Calculated properties

We ran HSE12s on a (10-10)-oriented surface of NiRhF6 [R-3, rhombohedral] (film 5.7 angstroms in thickness) (remark: doubtful: this k-mesh is coarse for a metal) and found that its IP is 10.5 eV.